DFT results

cerium chromium nitride (Ce3Cr2N6) (I4/mmm, tetragonal) by r2SCAN -> E_form -1.3 eV per atom
yttrium cobalt nickel carbide (Y2CoNiC) (P4/mmm, tetragonal) by r2SCAN -> EFG Vzz (Y) -16.7 ×10²¹ V/m², Y-site field-gradient asymmetry parameter 0.12, EFG Vzz (Co) -8.75 ×10²¹ V/m², Co-site field-gradient asymmetry parameter 0.00, magnitude of CQ(Co) 88.9 MHz, highest pure quadrupole resonance frequency of cobalt 19.0 MHz
FeCo6 (R-3) by r2SCAN -> EFG Vzz (Fe) -1.21 ×10²¹ V/m², Fe-site field-gradient asymmetry parameter 0.00, EFG Vzz (Co) -0.73 ×10²¹ V/m², Co-site field-gradient asymmetry parameter 0.19, magnitude of CQ(Co) 7.45 MHz, highest pure quadrupole resonance frequency of cobalt 1.59 MHz
BaSrRh4Sn2 (P-6m2) by r2SCAN -> ρλ product along the least favorable axis 65.8 ×10⁻¹⁶ Ω m²
LaAgIn (P-6m2) by r2SCAN -> CIELAB lightness L* 81, redness (a*) -5, b* value 14, CIE 1976 a,b chroma 15
La-Sc-Zn-Al compound LaScZn2Al2 (P-3m1, trigonal) by r2SCAN -> shear modulus of elasticity 56.7 GPa, Young's modulus 136 GPa, Poisson's coefficient ν 0.20, mass per unit volume 4.90 g/cc, bulk modulus under hydrostatic loading 73.6 GPa, universal elastic anisotropy (AU) 0.15
Ti-Mn-Ga compound TiMnGa5 (P4/mmm, tetragonal) by r2SCAN -> average atomic basin volume of titanium from Bader analysis 11.2 Å3, average atomic basin volume of manganese from Bader analysis 12.7 Å3, average atomic basin volume of gallium from Bader analysis 17.2 Å3
dicalcium cuprate (Immm, orthorhombic) by r2SCAN shifted to the HSE06 gap -> real part of the refractive index for E ∥ a at 589 nm 1.88, index of refraction for b-polarized light (589 nm) 2.69, n (E ∥ c, λ = 589 nm) 2.03
Cs2CaAt2Cl2 (I4/mmm) by r2SCAN+rVV10 shifted to the HSE06 gap -> n(0) 1.83, high-frequency dielectric constant ε∞ 3.34, refractive index n (λ = 589 nm) 1.87, double refraction at long wavelengths 0.040, birefringence at 589 nm 0.048, νd 25
ruthenium aluminum germanide (Ru2AlGe) (Pmma, orthorhombic) by r2SCAN -> reflectance (λ = 450 nm) 45 %, reflectance (λ = 550 nm) 37 %, reflectance (λ = 633 nm) 29 %, reflectance (λ = 650 nm) 27 %
barium chromium sulfide (Ba3Cr2S6) (R-3c, rhombohedral) by r2SCAN -> net magnetization 0.0 μ_B/atom
V-Ni-Pd compound VNi2Pd (I4/mmm, tetragonal) by r2SCAN -> interband contribution to ε2 at 3 eV 19, interband contribution to ε2 at 5 eV 5.9
orthorhombic yttrium tungstate by HSE06 -> calculated band-gap energy 6.2 eV
PdAgGa3 (C2/m) by r2SCAN -> volume-normalized absorption cross section of a small nanosphere in water (400–700 nm) 13 μm²/μm³, volume-normalized absorption cross section of a small nanosphere in water (700–1350 nm) 3.5 μm²/μm³
thallium uranium osmium oxide (TlUOsO6) (Imma, orthorhombic) by r2SCAN -> spacing between the uppermost valence band and the next one of like spin 0.05 eV
Ti2CoIr2AgAl2 (P-4m2, tetragonal) by r2SCAN -> largest local spin moment inside an integration sphere 1.63 μ_B